Computed values

a learned potential, on slabs that it relaxed and DFT didn't gives tetragonal Cu2GdKO4 (P4/mmm, No. 123) a weighted surface energy ⟨γ⟩ from the Wulff construction (slabs optimised with an ML potential, not with DFT) of 0.95 J/m2, an area fraction of the dominant facet family in the Wulff shape (MLIP-relaxed slabs, no DFT relaxation) of 28 %, a flatness of the equilibrium crystal shape from slabs relaxed with a machine-learning potential rather than DFT of 1.65, an elongation of the equilibrium crystal shape from slabs relaxed with a machine-learned potential rather than DFT of 1 and an equilibrium morphology sphericity (slabs optimised by ML potential, not by DFT) of 0.90.
a learned potential, on slabs that it relaxed and DFT didn't gives tetragonal Mn4KO8 (I4/m, No. 87) a weighted surface energy ⟨γ⟩ from the Wulff construction (slabs optimised with an ML potential, not with DFT) of 0.74 J/m2, an area fraction of the dominant facet family in the Wulff shape (MLIP-relaxed slabs, no DFT relaxation) of 45 %, a flatness of the equilibrium crystal shape from slabs relaxed with a machine-learning potential rather than DFT of 1, an elongation of the equilibrium crystal shape from slabs relaxed with a machine-learned potential rather than DFT of 1.95 and an equilibrium morphology sphericity (slabs optimised by ML potential, not by DFT) of 0.88.
a learned potential, on slabs that it relaxed and DFT didn't gives tetragonal CoCaSi (P4/nmm, No. 129) a weighted surface energy ⟨γ⟩ from the Wulff construction (slabs optimised with an ML potential, not with DFT) of 1.00 J/m2, an area fraction of the dominant facet family in the Wulff shape (MLIP-relaxed slabs, no DFT relaxation) of 48 %, a flatness of the equilibrium crystal shape from slabs relaxed with a machine-learning potential rather than DFT of 2.26, an elongation of the equilibrium crystal shape from slabs relaxed with a machine-learned potential rather than DFT of 1 and an equilibrium morphology sphericity (slabs optimised by ML potential, not by DFT) of 0.83.
a learned potential, on slabs that it relaxed and DFT didn't gives cubic Cu3TaLi4P4 (P-43m, No. 215) a weighted surface energy ⟨γ⟩ from the Wulff construction (slabs optimised with an ML potential, not with DFT) of 1.05 J/m2, an area fraction of the dominant facet family in the Wulff shape (MLIP-relaxed slabs, no DFT relaxation) of 72 %, a flatness of the equilibrium crystal shape from slabs relaxed with a machine-learning potential rather than DFT of 1, an elongation of the equilibrium crystal shape from slabs relaxed with a machine-learned potential rather than DFT of 1 and an equilibrium morphology sphericity (slabs optimised by ML potential, not by DFT) of 0.92.
a learned potential, on slabs that it relaxed and DFT didn't gives CsCuHfTeS2 (Cmcm) a weighted surface energy ⟨γ⟩ from the Wulff construction (slabs optimised with an ML potential, not with DFT) of 0.44 J/m2, an area fraction of the dominant facet family in the Wulff shape (MLIP-relaxed slabs, no DFT relaxation) of 26 %, a flatness of the equilibrium crystal shape from slabs relaxed with a machine-learning potential rather than DFT of 1.36, an elongation of the equilibrium crystal shape from slabs relaxed with a machine-learned potential rather than DFT of 1.14 and an equilibrium morphology sphericity (slabs optimised by ML potential, not by DFT) of 0.92.
a learned potential, on slabs that it relaxed and DFT didn't gives tetragonal In2HgGeP4 (P-42m, No. 111) a weighted surface energy ⟨γ⟩ from the Wulff construction (slabs optimised with an ML potential, not with DFT) of 0.83 J/m2, an area fraction of the dominant facet family in the Wulff shape (MLIP-relaxed slabs, no DFT relaxation) of 25 %, a flatness of the equilibrium crystal shape from slabs relaxed with a machine-learning potential rather than DFT of 1, an elongation of the equilibrium crystal shape from slabs relaxed with a machine-learned potential rather than DFT of 1.13 and an equilibrium morphology sphericity (slabs optimised by ML potential, not by DFT) of 0.96.
a learned potential, on slabs that it relaxed and DFT didn't gives tetragonal Bi4NiMn4 (P4/mcc, No. 124) a weighted surface energy ⟨γ⟩ from the Wulff construction (slabs optimised with an ML potential, not with DFT) of 0.26 J/m2, an area fraction of the dominant facet family in the Wulff shape (MLIP-relaxed slabs, no DFT relaxation) of 77 %, a flatness of the equilibrium crystal shape from slabs relaxed with a machine-learning potential rather than DFT of 1, an elongation of the equilibrium crystal shape from slabs relaxed with a machine-learned potential rather than DFT of 3.97 and an equilibrium morphology sphericity (slabs optimised by ML potential, not by DFT) of 0.72.
a learned potential, on slabs that it relaxed and DFT didn't predicts that Gd2Mo3O12 (P213) has a weighted surface energy ⟨γ⟩ from the Wulff construction (slabs optimised with an ML potential, not with DFT) of 0.63 J/m2, an area fraction of the dominant facet family in the Wulff shape (MLIP-relaxed slabs, no DFT relaxation) of 51 %, a flatness of the equilibrium crystal shape from slabs relaxed with a machine-learning potential rather than DFT of 1, an elongation of the equilibrium crystal shape from slabs relaxed with a machine-learned potential rather than DFT of 1 and an equilibrium morphology sphericity (slabs optimised by ML potential, not by DFT) of 0.95.
a learned potential, on slabs that it relaxed and DFT didn't predicts that cubic ordered KTe0.5Se1.5 (P213, No. 198) has a weighted surface energy ⟨γ⟩ from the Wulff construction (slabs optimised with an ML potential, not with DFT) of 0.23 J/m2, an area fraction of the dominant facet family in the Wulff shape (MLIP-relaxed slabs, no DFT relaxation) of 82 %, a flatness of the equilibrium crystal shape from slabs relaxed with a machine-learning potential rather than DFT of 1, an elongation of the equilibrium crystal shape from slabs relaxed with a machine-learned potential rather than DFT of 1 and an equilibrium morphology sphericity (slabs optimised by ML potential, not by DFT) of 0.93.
a learned potential, on slabs that it relaxed and DFT didn't predicts that tetragonal Ru2DyCaSi2 (P4/nmm, No. 129) has a weighted surface energy ⟨γ⟩ from the Wulff construction (slabs optimised with an ML potential, not with DFT) of 1.13 J/m2, an area fraction of the dominant facet family in the Wulff shape (MLIP-relaxed slabs, no DFT relaxation) of 56 %, a flatness of the equilibrium crystal shape from slabs relaxed with a machine-learning potential rather than DFT of 2.73, an elongation of the equilibrium crystal shape from slabs relaxed with a machine-learned potential rather than DFT of 1 and an equilibrium morphology sphericity (slabs optimised by ML potential, not by DFT) of 0.78.
a learned potential, on slabs that it relaxed and DFT didn't gives rhombohedral In2La4KN3 (R-3m, No. 166) a weighted surface energy ⟨γ⟩ from the Wulff construction (slabs optimised with an ML potential, not with DFT) of 0.51 J/m2, an area fraction of the dominant facet family in the Wulff shape (MLIP-relaxed slabs, no DFT relaxation) of 46 %, a flatness of the equilibrium crystal shape from slabs relaxed with a machine-learning potential rather than DFT of 1.87, an elongation of the equilibrium crystal shape from slabs relaxed with a machine-learned potential rather than DFT of 1 and an equilibrium morphology sphericity (slabs optimised by ML potential, not by DFT) of 0.84.
a learned potential, on slabs that it relaxed and DFT didn't predicts that hexagonal Nb3LaO6 (P6322, No. 182) has a weighted surface energy ⟨γ⟩ from the Wulff construction (slabs optimised with an ML potential, not with DFT) of 1.98 J/m2, an area fraction of the dominant facet family in the Wulff shape (MLIP-relaxed slabs, no DFT relaxation) of 35 %, a flatness of the equilibrium crystal shape from slabs relaxed with a machine-learning potential rather than DFT of 1.07, an elongation of the equilibrium crystal shape from slabs relaxed with a machine-learned potential rather than DFT of 1 and an equilibrium morphology sphericity (slabs optimised by ML potential, not by DFT) of 0.95.
a learned potential, on slabs that it relaxed and DFT didn't predicts that tetragonal Sn6HgRh5 (P4/mmm, No. 123) has a weighted surface energy ⟨γ⟩ from the Wulff construction (slabs optimised with an ML potential, not with DFT) of 0.74 J/m2, an area fraction of the dominant facet family in the Wulff shape (MLIP-relaxed slabs, no DFT relaxation) of 52 %, a flatness of the equilibrium crystal shape from slabs relaxed with a machine-learning potential rather than DFT of 1.56, an elongation of the equilibrium crystal shape from slabs relaxed with a machine-learned potential rather than DFT of 1 and an equilibrium morphology sphericity (slabs optimised by ML potential, not by DFT) of 0.83.
a learned potential, on slabs that it relaxed and DFT didn't gives Hg2InGa (I-42d) (face: (0 0 1)) a weighted surface energy ⟨γ⟩ from the Wulff construction (slabs optimised with an ML potential, not with DFT) of 0.52 J/m2, an area fraction of the dominant facet family in the Wulff shape (MLIP-relaxed slabs, no DFT relaxation) of 52 %, a flatness of the equilibrium crystal shape from slabs relaxed with a machine-learning potential rather than DFT of 1, an elongation of the equilibrium crystal shape from slabs relaxed with a machine-learned potential rather than DFT of 1.04, an equilibrium morphology sphericity (slabs optimised by ML potential, not by DFT) of 0.94 and a proportion of the equilibrium habit covered by {001} faces, based on MLP-relaxed slabs without DFT re-relaxation of 6 %.
a learned potential, on slabs that it relaxed and DFT didn't gives tetragonal ScSrSb (P4/nmm, No. 129) a weighted surface energy ⟨γ⟩ from the Wulff construction (slabs optimised with an ML potential, not with DFT) of 0.67 J/m2, an area fraction of the dominant facet family in the Wulff shape (MLIP-relaxed slabs, no DFT relaxation) of 40 %, a flatness of the equilibrium crystal shape from slabs relaxed with a machine-learning potential rather than DFT of 1.8, an elongation of the equilibrium crystal shape from slabs relaxed with a machine-learned potential rather than DFT of 1 and an equilibrium morphology sphericity (slabs optimised by ML potential, not by DFT) of 0.87.
a learned potential, on slabs that it relaxed and DFT didn't gives Zn9GeS10 (C2221) a weighted surface energy ⟨γ⟩ from the Wulff construction (slabs optimised with an ML potential, not with DFT) of 0.52 J/m2, an area fraction of the dominant facet family in the Wulff shape (MLIP-relaxed slabs, no DFT relaxation) of 40 %, a flatness of the equilibrium crystal shape from slabs relaxed with a machine-learning potential rather than DFT of 1.61, an elongation of the equilibrium crystal shape from slabs relaxed with a machine-learned potential rather than DFT of 1.05 and an equilibrium morphology sphericity (slabs optimised by ML potential, not by DFT) of 0.85.
a learned potential, on slabs that it relaxed and DFT didn't gives cubic ZnHg3BaTe5 (P213, No. 198) a weighted surface energy ⟨γ⟩ from the Wulff construction (slabs optimised with an ML potential, not with DFT) of 0.31 J/m2, an area fraction of the dominant facet family in the Wulff shape (MLIP-relaxed slabs, no DFT relaxation) of 100 %, a flatness of the equilibrium crystal shape from slabs relaxed with a machine-learning potential rather than DFT of 1, an elongation of the equilibrium crystal shape from slabs relaxed with a machine-learned potential rather than DFT of 1 and an equilibrium morphology sphericity (slabs optimised by ML potential, not by DFT) of 0.90.
a learned potential, on slabs that it relaxed and DFT didn't predicts that hexagonal YLu2C (P63mc, No. 186) has a weighted surface energy ⟨γ⟩ from the Wulff construction (slabs optimised with an ML potential, not with DFT) of 1.29 J/m2, an area fraction of the dominant facet family in the Wulff shape (MLIP-relaxed slabs, no DFT relaxation) of 58 %, a flatness of the equilibrium crystal shape from slabs relaxed with a machine-learning potential rather than DFT of 1.19, an elongation of the equilibrium crystal shape from slabs relaxed with a machine-learned potential rather than DFT of 1 and an equilibrium morphology sphericity (slabs optimised by ML potential, not by DFT) of 0.92.
a learned potential, on slabs that it relaxed and DFT didn't predicts that tetragonal Au2SrO4 (P42/mmc, No. 131) has a weighted surface energy ⟨γ⟩ from the Wulff construction (slabs optimised with an ML potential, not with DFT) of 0.84 J/m2, an area fraction of the dominant facet family in the Wulff shape (MLIP-relaxed slabs, no DFT relaxation) of 60 %, a flatness of the equilibrium crystal shape from slabs relaxed with a machine-learning potential rather than DFT of 1, an elongation of the equilibrium crystal shape from slabs relaxed with a machine-learned potential rather than DFT of 1.65 and an equilibrium morphology sphericity (slabs optimised by ML potential, not by DFT) of 0.86.
a learned potential, on slabs that it relaxed and DFT didn't gives tetragonal Os3GdNaSi3 (P4/nmm, No. 129) a weighted surface energy ⟨γ⟩ from the Wulff construction (slabs optimised with an ML potential, not with DFT) of 0.79 J/m2, an area fraction of the dominant facet family in the Wulff shape (MLIP-relaxed slabs, no DFT relaxation) of 76 %, a flatness of the equilibrium crystal shape from slabs relaxed with a machine-learning potential rather than DFT of 6.15, an elongation of the equilibrium crystal shape from slabs relaxed with a machine-learned potential rather than DFT of 1 and an equilibrium morphology sphericity (slabs optimised by ML potential, not by DFT) of 0.57.
a learned potential, on slabs that it relaxed and DFT didn't predicts that Bi3Ga5O12 (Ia-3d) has a weighted surface energy ⟨γ⟩ from the Wulff construction (slabs optimised with an ML potential, not with DFT) of 1.23 J/m2, an area fraction of the dominant facet family in the Wulff shape (MLIP-relaxed slabs, no DFT relaxation) of 45 %, a flatness of the equilibrium crystal shape from slabs relaxed with a machine-learning potential rather than DFT of 1, an elongation of the equilibrium crystal shape from slabs relaxed with a machine-learned potential rather than DFT of 1 and an equilibrium morphology sphericity (slabs optimised by ML potential, not by DFT) of 0.96.
a learned potential, on slabs that it relaxed and DFT didn't predicts that monoclinic Sr9B8O7N12 (Pm, No. 6) has a weighted surface energy ⟨γ⟩ from the Wulff construction (slabs optimised with an ML potential, not with DFT) of 0.72 J/m2, an area fraction of the dominant facet family in the Wulff shape (MLIP-relaxed slabs, no DFT relaxation) of 40 %, a flatness of the equilibrium crystal shape from slabs relaxed with a machine-learning potential rather than DFT of 1.38, an elongation of the equilibrium crystal shape from slabs relaxed with a machine-learned potential rather than DFT of 2.24 and an equilibrium morphology sphericity (slabs optimised by ML potential, not by DFT) of 0.79.
a learned potential, on slabs that it relaxed and DFT didn't gives Rb2Ba4Mn5TeO18 (P-3m1) (face: (1 1 6)) a weighted surface energy ⟨γ⟩ from the Wulff construction (slabs optimised with an ML potential, not with DFT) of 0.70 J/m2, an area fraction of the dominant facet family in the Wulff shape (MLIP-relaxed slabs, no DFT relaxation) of 70 %, a flatness of the equilibrium crystal shape from slabs relaxed with a machine-learning potential rather than DFT of 1, an elongation of the equilibrium crystal shape from slabs relaxed with a machine-learned potential rather than DFT of 2.24, an equilibrium morphology sphericity (slabs optimised by ML potential, not by DFT) of 0.86 and a proportion of the equilibrium habit covered by {116} faces, based on MLP-relaxed slabs without DFT re-relaxation of 0.00 %.
a learned potential, on slabs that it relaxed and DFT didn't predicts that monoclinic TaNdO4 (P21/c, No. 14) has a weighted surface energy ⟨γ⟩ from the Wulff construction (slabs optimised with an ML potential, not with DFT) of 1.02 J/m2, an area fraction of the dominant facet family in the Wulff shape (MLIP-relaxed slabs, no DFT relaxation) of 30 %, a flatness of the equilibrium crystal shape from slabs relaxed with a machine-learning potential rather than DFT of 1.08, an elongation of the equilibrium crystal shape from slabs relaxed with a machine-learned potential rather than DFT of 1.07 and an equilibrium morphology sphericity (slabs optimised by ML potential, not by DFT) of 0.91.